SnNiY (space group Pnma) was studied in r2SCAN meta-GGA, where its modulus of rigidity equals 47.8 GPa, its tensile modulus equals 123 GPa, its Poisson ratio (ν) equals 0.29, its density ρ equals 7.28 g/cm^3, its bulk modulus B equals 96.5 GPa and its universal anisotropy index A^U equals 0.39.
double perovskite MnNiNd$_{2}$O$_{6}$ was studied in r2SCAN+U, where its modulus of rigidity equals 85.0 GPa, its tensile modulus equals 220 GPa, its Poisson ratio (ν) equals 0.29, its density ρ equals 7.23 g/cm^3, its bulk modulus B equals 174 GPa and its universal anisotropy index A^U equals 0.30.
Sn$_{2}$Ca$_{6}$Ge (space group P$\bar{6}$2m) was studied in r2SCAN meta-GGA, where its modulus of rigidity equals 26.1 GPa, its tensile modulus equals 63.6 GPa, its Poisson ratio (ν) equals 0.22, its density ρ equals 3.30 g/cm^3, its bulk modulus B equals 37.7 GPa and its universal anisotropy index A^U equals 0.11.
Cu2MoSe4 (space group P-42m) was studied in r2SCAN+rVV10, where its modulus of rigidity equals 17.3 GPa, its tensile modulus equals 43.0 GPa, its Poisson ratio (ν) equals 0.25, its density ρ equals 5.40 g/cm^3, its bulk modulus B equals 23.6 GPa and its universal anisotropy index A^U equals 2.7.